DFT results

compound; space group; functional; atomic volume [Å³/atom]
Sc4Hf4Hg3PbB12; P3m1; r2SCAN; 13
LaBi7Sc7SbO24; R3; r2SCAN; 14
ZrFeSi; Pnma; r2SCAN; 15
KReN2; P63/mmc; r2SCAN; 12
Tb4WGa12; Im-3m; r2SCAN; 19
LiAgGa2O4; Pc; HSE06; 12
Hf9ZrInGa3C6Sb; P3m1; PBEsol; 16
Li8MgAl10O20; P-1; r2SCAN; 8